With r²SCAN, we obtain for AsMg2O6Sb (Cmcm, orthorhombic) a Fröhlich α (electrons) of 4.44, an electron-polaron binding energy Eb of 218 meV, an αh of 7.74 and an average longitudinal optical (LO) phonon energy of 46 meV.
Calculations on MoO3 (Pc) with r2SCAN+rVV10 and r2SCAN yield a Fröhlich α (electrons) of 2.58, an electron-polaron binding energy Eb of 182 meV, an electron polaron effective mass of 2.5 m_e, an αh of 4.30, a hole-polaron binding energy Eb of 309 meV and an average longitudinal optical (LO) phonon energy of 71 meV.
Calculations on Mg2O6SbSc (R3, rhombohedral) with r²SCAN yield a Fröhlich α (electrons) of 1.79, an electron-polaron binding energy Eb of 151 meV, an electron polaron effective mass of 0.74 m_e and an average longitudinal optical (LO) phonon energy of 82 meV.
Calculations on Ag2Mg2O6Te (C2/m, monoclinic) with r²SCAN yield a Fröhlich α (electrons) of 1.42, an electron-polaron binding energy Eb of 90 meV, an electron polaron effective mass of 0.68 m_e, an αh of 2.79, a hole-polaron binding energy Eb of 182 meV and a polaron-renormalised hole mass of 4.0 m_e.
Calculations on GaIn7P8 (F-43m, cubic) with r2SCAN+rVV10 and r2SCAN yield a Fröhlich α (electrons) of 0.126, an electron-polaron binding energy Eb of 5.4 meV, an electron polaron effective mass of 0.092 m_e, an αh of 0.292, a hole-polaron binding energy Eb of 13 meV and a polaron-renormalised hole mass of 0.54 m_e.
With r²SCAN, we obtain for Bi2BrO4Pr (P4/mmm, tetragonal) a Fröhlich α (electrons) of 1.53, an electron-polaron binding energy Eb of 64 meV, an electron polaron effective mass of 0.37 m_e, an αh of 3.13, a hole-polaron binding energy Eb of 136 meV and an average longitudinal optical (LO) phonon energy of 42 meV.
With r²SCAN, we obtain for L21 AlFe2Nb a Fröhlich α (electrons) of 0.130, an electron-polaron binding energy Eb of 5.6 meV, an electron polaron effective mass of 0.26 m_e and an average longitudinal optical (LO) phonon energy of 43 meV.
Calculations on Bi(BF4)3 (P63/m) with r²SCAN yield a Fröhlich α (electrons) of 10.4 and an average longitudinal optical (LO) phonon energy of 48 meV.